Simulation summary

* regular Si-Si bond with added H near the interface of SiO2 on Si0.5Ge0.5(001) strained to Si, 1.6 Å into the Si0.5Ge0.5 from interface 1: HISS (remark: one site in one model; shallow levels aren't counted; its depth differs with its charge) energetically favoured charge state with EF at the top of the Si0.5Ge0.5 valence band 1 e, stable charge state at the CBM of Si0.5Ge0.5 -1 e